CsCuAs (C2/m) by PET-OMAD-S (machine-learned potential) => formation energy from the elements -0.27 eV/atom
RhCu2 (Cmcm) by PBEsol => incompressibility 200 GPa
Ag2Cu3Al5 (Cm, No. 8), (100)-plane biaxial strain: -2.4% by r2SCAN => V/N 14.7 Å³/atom
SrCuNiP2 (F222, No. 22), I-4m2 ordering by r2SCAN => V/N 15.8 Å³/atom